Simulation summary

We ran r2SCAN+rVV10 on the reaction AlH3(NMe3) → AlH3* + NMe3* (AlH3(NMe3) = trihydrido(trimethylamine)aluminium) on clean Cu(111) surface (surface cell area 0.88 nm²) (remark: the saddle may be that of another motion) and found that its net Bader charge of the reacting Cu atom at the TS is 0.05 e, its net Bader charge of the reacting Al atom at the TS is 2.16 e and its net Bader charge of the reacting N atom at the TS is -1.05 e.